Calculated properties

When a Mn$_{\mathrm{i}}$ center in 2H-MoSe$_{2}$ in P6$_{3}$/mmc, no. 194 is calculated with DD-RSH-CAM (remark: this charge state isn't settled), the distance from the Mn atom to its nearest neighbour, Se (charge +2) is 2.58 Å, the distance from the Mn atom to its nearest neighbour, Se (charge +1) is 2.60 Å, the distance from the Mn atom to its nearest neighbour, Se (charge 0) is 2.60 Å and the distance from the Mn atom to its nearest neighbour, Se (charge -1) is 2.59 Å.